First-principles data

## Ni2PtIrO8 (nickel platinum iridium oxide) (space group Cmmm, no. 65)
r2SCAN+U results
calculated band-gap energy: 0.00 eV

## LaPaO4 (lanthanum protactinium oxide) (space group R-3m, no. 166)
HSE06 hybrid DFT results
calculated band-gap energy: 4.96 eV

## F10K12SiTe3 (space group R-3m, no. 166)
HSE06 hybrid DFT results
calculated band-gap energy: 3.40 eV

## BaCuInS3 (barium copper indium sulfide) (space group Cmcm, no. 63)
r2SCAN meta-GGA results
calculated band-gap energy: 0.69 eV

## Pb3TiO5 (lead titanium oxide) (space group Pmc21, no. 26)
G0W0 with spin-orbit coupling results
calculated band-gap energy: 3.30 eV

## CaSiO3 (space group Cmcm)
HSE06 hybrid DFT results
calculated band-gap energy: 6.47 eV

## K3Al3Sb4 (potassium aluminum antimonide) (space group Pnna, no. 52)
HSE06 hybrid DFT results
calculated band-gap energy: 1.49 eV

## MgPtGa intermetallic (space group F-43m, no. 216)
r2SCAN meta-GGA results
calculated band-gap energy: 0.00 eV

## Bi11F24O6Tl (space group P1, no. 1)
r2SCAN+rVV10 results
calculated band-gap energy: 3.06 eV

## CuP15 (space group P21/c)
HSEsol results
calculated band-gap energy: 1.93 eV

## Ac2S3 (actinium sulfide) (space group Pnma, no. 62)
HSE06 hybrid DFT results
calculated band-gap energy: 1.96 eV

## GeS2 (space group P21/m, no. 11)
HSE06 hybrid DFT results
calculated band-gap energy: 0.73 eV
measured: GeS2 (phase not stated): band gap = 3.4 eV